HSE06@PBE predicts that Ca2BaPAs (#99) ((100) in-plane biaxial strain of +1.6%, no out-of-plane cell relaxation) has a computed band gap of 2.15 eV.